(benzene)(1,3-cyclohexadiene)ruthenium adsorbed on Co(0001), with a full layer of H in fcc hollows, coverage 1.19 per nm², intact by r2SCAN+rVV10 -> shortest nonbonded distance from adsorbate H to surface Co 2.75 Å, largest change in Ru-C bond length on adsorption 0.020 Å, largest change in C-C bond length on adsorption -0.010 Å